DFT results

Zr$_3$NbAl$_2$C$_2$ (P$\bar{3}$m1) was studied in PBEsol+DMFT, where its calculated band gap equals 0.00 eV. Within HSE06, a 2D slab of Bi$_2$O$_2$ClBr is found to have a calculated band gap of 3.47 eV. In2Ga2PAs3 (F-43m) was studied in HSE06, where its calculated band gap equals 0.71 eV. Ca$_2$Sr$_2$SiGe (P$\bar{4}$m2) (at p = 4.5 GPa) was studied in TM, where its calculated band gap equals 0.20 eV. CsRuO3 (P21/c) was studied in OFR2 (remark: not the ground state; doubtful), where its calculated band gap equals 0.39 eV. Hf$_4$SnS$_3$Se$_7$ (P3m1) (-1.6% axial strain in the [1$\bar{1}$00] direction) was studied in HSE06+D3, where its calculated band gap equals 0.78 eV. Within WC, Pt$_5$SnP (P4/mmm) is found to have a calculated band gap of 0.00 eV. Ag$_5$Pd$_3$Al (Imm2) (-2.4% isotropic strain within the (010) plane) was studied in optB88-vdW, where its calculated band gap equals 0.00 eV.